Computed values

Within PET-OMat-S (machine-learned potential), Ag3LiCd2 (P-3m1) is found to have a bulk modulus B0 of 63 GPa. Within PET-OMAD-S (machine-learned potential), Ga4Al2AsN3P2 (C2) is found to have a bulk modulus B0 of 115 GPa. Within DFT (PBE), Fe2CoPd intermetallic (P4/mmm) is found to have a bulk modulus B0 of 174 GPa. ordered Ta0.5Nb0.5VO5 (P1) was studied in DFT (PBEsol), where its bulk modulus B0 equals 142 GPa. ordered Cd0.5Hg0.5Te (P-4m2) was studied in r2SCAN meta-GGA, where its bulk modulus B0 equals 40 GPa. In2AlNP2 (P3m1) was studied in DFT (PBEsol), where its bulk modulus B0 equals 86 GPa. Within DFT (PBE), Ru6Ga5Al (Pmmm) is found to have a bulk modulus B0 of 204 GPa. ordered Cd0.5Hg0.5Se0.5Te0.5 (P3m1) was studied in Stillinger-Weber (force field), where its bulk modulus B0 equals 47 GPa. Within MACE-MPA-0 (machine-learned potential), InAsCrO6 (P312) is found to have a bulk modulus B0 of 152 GPa. ordered Hf0.5Ti0.5S2 (Pc) was studied in PET-OMat-S (machine-learned potential), where its bulk modulus B0 equals 95 GPa. Within DFT (PBEsol), CoPd2Ni intermetallic (Pmm2) is found to have a bulk modulus B0 of 211 GPa. Within PET-OMat-S (machine-learned potential), the indium aluminum gallium nitride In4AlGaN6 (Cm) is found to have a bulk modulus B0 of 135 GPa. Within PET-OMat-S (machine-learned potential), SnSi5Ge3C3 (Cm) is found to have a bulk modulus B0 of 105 GPa. Within DFT (PBEsol), the indium vanadium carbide InVC2 (R3m) is found to have a bulk modulus B0 of 148 GPa. Li3Ag5 intermetallic (P3m1) was studied in MACE-MPA-0 (machine-learned potential), where its bulk modulus B0 equals 45 GPa. SnGeO4 (Pmmm) was studied in MACE-MPA-0 (machine-learned potential), where its bulk modulus B0 equals 188 GPa. Within DFT (PBEsol), Y3Si2I (P-3m1) is found to have a bulk modulus B0 of 50 GPa. AlGaSb2 (P-4m2) was studied in DFT (PBE), where its bulk modulus B0 equals 48 GPa. When Bi0.5Sb1.5Te3 (alloy, R-3m) is measured, the bulk modulus is 43.7 GPa (initial sample before powdering, 4 mass% excess Te, ultrasonic). BiSb3Te6 (Pm) was studied in PET-MAD-S 1.6+D3(BJ) (machine-learned potential), where its bulk modulus B0 equals 28 GPa. Within DFT (PBE), Pb4O2SeTe (P2/m) is found to have a bulk modulus B0 of 58 GPa. Within MACE-MPA-0 (machine-learned potential), ordered Hf0.5Ti0.5GeSi (C2) is found to have a bulk modulus B0 of 140 GPa. Within SevenNet-0+D3(BJ) (machine-learned potential), ordered In0.5Ga0.5S0.5Se0.5 (R3m) is found to have a bulk modulus B0 of 30 GPa. Within DFT (PBEsol), ordered In0.5Ga0.5ScO3 (R3) is found to have a bulk modulus B0 of 186 GPa. Within optB88-vdW, the niobium tungsten molybdenum sulfide NbWMo2S8 (P-6m2) is found to have a bulk modulus B0 of 61 GPa. Within DFT-LDA, TiGe2O6 (C2) is found to have a bulk modulus B0 of 28 GPa. CoSnO3 (R32) was studied in SevenNet-l3i5 (machine-learned potential), where its bulk modulus B0 equals 146 GPa. the iridium ruthenium oxide IrRuO4 (Cmmm) was studied in SevenNet-l3i5 (machine-learned potential), where its bulk modulus B0 equals 256 GPa. ordered Ta0.5Nb0.5Se4 (P422) was studied in SevenNet-0 (machine-learned potential), where its bulk modulus B0 equals 26 GPa. ordered GaSe0.75S0.25 (Cm) was studied in r²SCAN+D3(BJ), where its bulk modulus B0 equals 32 GPa. Within MACE-MPA-0 (machine-learned potential), the magnesium zinc oxide Mg5Zn2O7 (C2/m) is found to have a bulk modulus B0 of 154 GPa. Within DFT-LDA, the strontium lead niobium oxide SrPbNb2O6 (Fm-3m) is found to have a bulk modulus B0 of 211 GPa. Within MACE-MPA-0 (machine-learned potential), ordered BeZn0.5Cd0.5O2 (Pm) is found to have a bulk modulus B0 of 141 GPa.